First-principles data

According to PBEsol on HSE06 geometries, a complex of a missing Ge atom and a F substitutional on O (v_Ge–F_O) in rutile GeO₂ (P4₂/mnm, tetragonal) (charge -2, spin 1/2, about Cs symmetry, nucleus: Ge with 6 O at 1.74 to 1.97 Å, 1.91 Å from the atom with the most spin) (remark: the isotropic part lacks core polarization) has an isotropic hyperfine coupling A_iso of the ⁷³Ge nucleus of 11.5 MHz and a ⁷³Ge dipolar hyperfine constant T (A∥ = a_iso + 2T) of 0.22 MHz.

According to DFT-HSE06, the Ge self-interstitial (Geᵢ) in zinc-blende Si₀.₅Ge₀.₅ (F4̄3m, cubic) (an ordered alloy, charge +1, spin 1/2, about Cs symmetry, nucleus: Ge with 4 Ge at 2.44 to 2.60 Å and 1 Si at 2.47 Å, part of the defect, 2.47 Å from the atom with the most spin) (remark: this charge is never the stable one; the isotropic part lacks core polarization) has an isotropic hyperfine coupling A_iso of the ⁷³Ge nucleus of -33.1 MHz and a ⁷³Ge dipolar hyperfine constant T (A∥ = a_iso + 2T) of -1.61 MHz.

According to r2SCAN on HSE06 geometries, the Ge self-interstitial (Geᵢ) in Ge (at the measured lattice, charge +1, spin 1/2, about Cs symmetry, nucleus: Ge with 4 Ge at 2.41 to 2.55 Å, part of the defect and with the most spin) (remark: this charge is never the stable one; the isotropic part lacks core polarization) has an isotropic hyperfine coupling A_iso of the ⁷³Ge nucleus of -71.7 MHz and a ⁷³Ge dipolar hyperfine constant T (A∥ = a_iso + 2T) of -20.4 MHz.